Rb2Sb2STe3 (P1, #1)
functional: PET-MAD-S 1.6 (machine-learned potential)
K0: 10 GPa

FePSe (Pmn21)
functional: MACE-MPA-0 (machine-learned potential)
remark: doubtful: it relaxed to a cell whose proportions differ from the given one's by over 8%
K0: 112 GPa

V5Fe2Ru (Cmmm, #65)
functional: r2SCAN
remark: doubtful
magnetic moment: 0.2 Bohr magnetons per atom

ScFe4Au (F-43m)
functional: HSE06
ΔEf: -0.1 eV atom⁻¹

RaSrSeTe (R3m, #160)
functional: PBEsol
effective mass of electrons: 0.38 mₑ

BaPbTe2 (R3m)
functional: r2SCAN
density ρ: 6.315 g/cm3
average nearest-neighbor distance: 3.353 Å
unit cell dimension a: 4.723 Å
c lattice constant: 24.49 Å
average Pb-site bond length (6 nearest neighbors): 3.311 Å

La3YO (Pm-3m, #221)
functional: SevenNet-l3i5 (machine-learned potential)
K0: 54 GPa

Cd2Hg2ZnSe5 (Cm, #8), (001) biaxial strain, ε = -0.75%
functional: PBEsol
remark: without LO-TO splitting
highest optical phonon frequency at Γ: 210 1/cm

Mo6IrAl (P4/mmm)
functional: PBEsol
K0: 266 GPa

W2Ru (P4/mmm, #123)
functional: LDA
density of states N(E) averaged over approximately EF ± 0.2 eV: 1.167 states/eV per atom

ZrTiZnN (P2/m, #10)
functional: PBEsol
K0: 136 GPa

Al2ScSn (P4/mmm, #123)
functional: PBEsol
K0: 78 GPa

La2Rh (R-3m, #166), (0001) biaxial strain, ε = -1.6%
functional: optB88-vdW
mean atomic volume: 32 Å^3/atom

FrScTe2 (P63/mmc)
functional: PET-MAD-S 1.6 (machine-learned potential)
single-crystal elastic constant C44: 16.03 GPa
Hill-averaged Poisson ratio: 0.257
isotropic aggregate VP: 3.005 km s⁻¹
transverse sound velocity vt of the polycrystalline aggregate: 1.718 km s⁻¹
Debye temperature from elastic wave velocities: 170.9 K

Pb4S3Se (R3m)
functional: PBEsol
effective mass of electrons: 0.60 mₑ

Cu4AlGaS6 (Cm, #8), (001) biaxial strain, ε = -1.2%
functional: r2SCAN
mean atomic volume: 18 Å^3/atom

La2Pd2Sn (Immm, #71)
functional: HSE06
mean atomic volume: 24 Å^3/atom

PtAu2Zn3 (P4/mmm)
functional: LDA
mean atomic volume: 14 Å^3/atom

Rb2MoCl4Br2 (I4/mmm, #139)
functional: PBEsol
ΔEf: -1.4 eV atom⁻¹

SiGeN2O (P1, #1), (001) biaxial strain, ε = +1.5%
functional: HSE06+BSE
refractive index at 589 nm including excitonic effects: 2.007

AlSb (P63/mmc), -2% biaxial strain in the (0001) plane
functional: WC
density of states N(E) averaged over approximately EF ± 0.2 eV: 0.396 states/eV per atom
mean Fermi speed: 7.624 10⁵ m/s

Cu3TaS3Te (R3m, #160)
functional: LDA
calculated energy gap: 1.5 eV

Tl2SrSnTe4 (I-42m, #121)
functional: HSE12s
mean atomic volume: 35 Å^3/atom

AgCo7 (P4/mmm, #123)
functional: SevenNet-l3i5 (machine-learned potential)
single-crystal elastic constant C44: 106.6 GPa
Hill-averaged Poisson ratio: 0.327
isotropic aggregate VP: 5.352 km s⁻¹
transverse sound velocity vt of the polycrystalline aggregate: 2.712 km s⁻¹
Debye temperature from elastic wave velocities: 397.7 K